Computed values

Task: estimate the WC result for KNaZn2F6 (space group Fm-3m) (at 3 GPa).
Answer: calculated band gap 3.49 eV

Task: estimate the DFT (PBE) result for monoclinic LuYLa2O6 (space group Pm) (remark: doubtful).
Answer: E_form -3.42 eV atom⁻¹

Q: What does DFT (PBEsol) give for hexagonal AlGaMn4C2 (space group P-6m2) (remark: doubtful)?
A: The E_form is -0.23 eV atom⁻¹.

Task: estimate the DFT (PBE) result for tetragonal RuNb (space group P4/mmm) (at 3 GPa).
Answer: electronic density of states near the Fermi level (within about 0.2 eV) 1.145 states/eV per atom and average Fermi velocity 4.726 10⁵ m/s